the aqueous cleavage of the Si-N bond of Si(OH)-NH at a corner of the cage Si4(NH)6, whose other corners bear H (a cluster model of silicon nitride) by water (helped by H3PO4), 3 further explicit waters, etchant at 1 mol/L, associative path / r2SCAN-D4/SMD//B3LYP-D4 (remark: this method missed its lab check; the change with temperature is unreliable; ωB97M-V's Si-N barriers are far below those from measured etch rates) / log10 k (Eyring, per bond, k in s⁻¹, 80 °C, 1 M etchant) 5.0 / log10 k (Eyring, per bond, k in s⁻¹, 160 °C, 1 M etchant) 6.4